Simulation summary

amorphous TiO$_{2}$ carrying chemisorbed O-Ru(EtCp)* (from Ru(EtCp)(NC4H4) + O-H*, pyrrole eliminated), 4.1 OH per nm², reaction Ru(EtCp)* + H2 → RuH* + EtCpH, 1.46 nm² cell
functional: optB88-vdW//r2SCAN+rVV10
remark: not checked against measurements; from a constrained structure, not a true saddle; one patch of a glass that a learned potential made
activation barrier relative to the adsorbed state: 1.69 eV
transition-state energy relative to the separated reactants: 1.50 eV

amorphous WO3 with 4.1 OH per nm² (a model of tungsten's native oxide), carrying the product of O-H* + MoOF4 → O-MoOF3* + HF, reaction MoOF3* + H2 → MoHOF2* + HF, 1.46 nm² cell
functional: rev-vdW-DF2//r2SCAN+rVV10
remark: not checked against measurements; one patch of a glass that a learned potential made; the precursor's own reaction is doubtful
activation barrier relative to the adsorbed state: 1.44 eV
transition-state energy relative to the separated reactants: 1.27 eV
adsorbed-product state energy with respect to the isolated reactants: 1.10 eV
energy of the separated products relative to the separated reactants: 1.55 eV
E(separated products) − E(separated reactants), with the surface annealed: 1.26 eV
reaction energy for desorption of the gaseous product: 0.45 eV

clean TiN (100) facet, reaction Hf(MeCp)2Me2 → Hf(MeCp)Me2* + MeCp* (Hf(MeCp)2Me2 = dimethylbis(methylcyclopentadienyl)hafnium), 1.78 nm² cell
functional: RPBE//r2SCAN+rVV10
remark: r2SCAN+rVV10 missed its lab check on barriers
activation barrier relative to the adsorbed state: 1.80 eV
transition-state energy relative to the separated reactants: 2.39 eV

amorphous MoO3 with 4.1 OH per nm² (a model of molybdenum's native oxide), carrying the product of Ru(PhEt)(Et-chd) → Ru(PhEt)* + Et-chd, reaction Ru(PhEt)* + H2 → Ru(H2)* + PhEt, 1.46 nm² cell
functional: r2SCAN+rVV10
remark: not checked against measurements; a lower path may exist; a structure isn't fully relaxed; from a constrained structure, not a true saddle; includes a rearrangement of the surface; its electronic state is in doubt; one patch of a glass that a learned potential made; the precursor's own reaction is doubtful
activation barrier relative to the adsorbed state: 0.85 eV

NH$_{2}$/H-terminated Si(100)-(2×1) (one of each per dimer, all NH$_{2}$ on the same side of the dimer row), reaction N-H* + RuO4 → N-RuO3(OH)*, 1.18 nm² cell
functional: optB88-vdW//r2SCAN+rVV10
remark: r2SCAN+rVV10 missed its lab check on barriers; a lower, reacted state exists; an electron probably moves on adsorption
activation barrier relative to the adsorbed state: 1.06 eV

amorphous Ta2O5 with 4.7 OH per nm², carrying the product of O-H* + Ru(EtCp)(dmpd) → O-Ru(EtCp)* + Hdmpd, reaction Ru(EtCp)* + H2 → RuH(EtCp)* + H* (with that H on an atom that held the fragment), 1.27 nm² cell
functional: HSE06-D3(BJ)//r2SCAN+rVV10
remark: not checked against measurements; a bond of the adsorbed molecule is much longer than in the gas; one patch of a glass that a learned potential made; the precursor's own reaction is doubtful; the slab has a lower form
activation barrier relative to the adsorbed state: 1.21 eV

aminated monoclinic HfO2(001), with 3.8 bridging NH2 and 3.8 bridging OH per nm², reaction Hf(NMe2)4 → HfC8H24N4(H)* (in which the surface's O-H bond parts, with what it took from the surface in brackets; Hf(NMe2)4 = tetrakis(dimethylamido)hafnium), 1.06 nm² cell
functional: optB88-vdW//r2SCAN+rVV10
remark: r2SCAN+rVV10 missed its lab check on barriers; crowded by its periodic images; the slab has a lower form
activation barrier relative to the adsorbed state: 0.26 eV
transition-state energy relative to the separated reactants: -1.11 eV

a-SiO$_{2}$ (4.1 Si-CH$_{3}$/nm²), reaction RuCp2 → Ru(C5H5)* + C5H5* (opening one of the surface's Si-O bonds; RuCp2 = bis(cyclopentadienyl)ruthenium), 1.45 nm² cell
functional: ωB97M-V//r2SCAN+rVV10
remark: r2SCAN+rVV10 missed its lab check on barriers; may include the release of crowding strain; one patch of a glass that a learned potential made; the saddle may be that of another motion; the slab may have a lower form
activation barrier relative to the adsorbed state: 4.66 eV
transition-state energy relative to the separated reactants: 4.04 eV

β-Si3N4(0001) with 6.0 OH and 6.0 NH per nm², carrying the product of O-H* + Ru(dmpd)2 → O-Ru(dmpd)* + Hdmpd, reaction Ru(dmpd)* + H2 → RuH(dmpd)* + H* (with that H on an atom that held the fragment), 1.50 nm² cell
functional: ωB97M-V//r2SCAN+rVV10
remark: not checked against measurements; the precursor's own reaction is doubtful; the slab has a lower form
activation barrier relative to the adsorbed state: 0.84 eV
transition-state energy relative to the separated reactants: 0.58 eV
adsorbed-product state energy with respect to the isolated reactants: 0.02 eV

Cl-covered Cu(100) (θ = 0.5 ML, fourfold hollow, c(2×2)), reaction MoO2Cl2 → MoO2Cl2 (which only trades Cl with the surface, and is left with no bond to it), 1.01 nm² cell
functional: r2SCAN+rVV10
remark: this method missed its lab check on barriers; a higher saddle may lie on the way; the saddle may be that of another motion
activation barrier relative to the adsorbed state: 0.62 eV
transition-state energy relative to the separated reactants: 0.19 eV

Ru(0001), with a quarter layer of O in hcp hollows (2×2), reaction Hf(MeCp)2Me(OMe) → Hf(MeCp)2Me* + OMe* (Hf(MeCp)2Me(OMe) = methoxo(methyl)bis(methylcyclopentadienyl)hafnium), 1.01 nm² cell
functional: r2SCAN+rVV10
remark: this method missed its lab check on barriers; a lower path may exist; crowded by its periodic images
activation barrier relative to the adsorbed state: 0.63 eV
transition-state energy relative to the separated reactants: -1.29 eV

amorphous Al$_{2}$O$_{3}$ film surface with an areal OH density of 7.2/nm², reaction C7H5O2* + H* → PhCOOH at a full inhibitor layer of benzoic acid (bound by PhCOOH + OH* → C7H5O2* + H2O; 4.5 per nm²), 1.11 nm² cell
functional: rev-vdW-DF2//r2SCAN+rVV10
remark: r2SCAN+rVV10 missed its lab check on layers' densities and losses; one patch of a glass that a learned potential made; the saddle may be that of another motion; the slab has a lower form
ΔE‡: 1.22 eV

wz-CoO(0001) with 5.7 bridging OH nm⁻², as a model of the native oxide on cobalt, reaction Ru(PhEt)(Et-chd) → Ru(PhEt)* + Et-chd (Ru(PhEt)(Et-chd) = (1-ethyl-1,4-cyclohexadiene)(ethylbenzene)ruthenium), 1.40 nm² cell
functional: optB88-vdW//r2SCAN+rVV10
remark: r2SCAN+rVV10 missed its lab check on barriers; a lower path may exist; crowded by its periodic images; this method nearly closes the oxide's gap
activation barrier relative to the adsorbed state: 1.04 eV

4H-SiC(0001) with 1 ML of OH (one atop each surface Si), reaction O-H* + Hf(NEtMe)4 → O-Hf(NEtMe)3* + HNEtMe (Hf(NEtMe)4 = tetrakis(ethylmethylamido)hafnium), 1.80 nm² cell
functional: optB88-vdW//r2SCAN+rVV10
remark: r2SCAN+rVV10 missed its lab check on barriers; on the hexagonally stacked one of this polytype's two terraces
activation barrier relative to the adsorbed state: 0.13 eV
transition-state energy relative to the separated reactants: -0.92 eV

Si$_{0.5}$Ge$_{0.5}$(100)-(2×1) slab with one H adsorbed on each atom of the surface dimers, reaction Ge-H* + Ru(EtCp)2 → Ge-Ru(EtCp)* + EtCpH (Ru(EtCp)2 = bis(ethylcyclopentadienyl)ruthenium), 1.22 nm² cell
functional: r2SCAN+rVV10
remark: this method missed its lab check on barriers; one random arrangement of the alloy
activation barrier relative to the adsorbed state: 1.83 eV
transition-state energy relative to the separated reactants: 1.18 eV

H-terminated Co(0001) with one H atom in every fcc hollow, reaction Ru(EtCp)2 → C14H17Ru* + H* (by C-H scission; Ru(EtCp)2 = bis(ethylcyclopentadienyl)ruthenium), 0.84 nm² cell
functional: optB88-vdW//r2SCAN+rVV10
remark: r2SCAN+rVV10 missed its lab check on barriers; crowded by its periodic images
activation barrier relative to the adsorbed state: 2.15 eV
transition-state energy relative to the separated reactants: 0.96 eV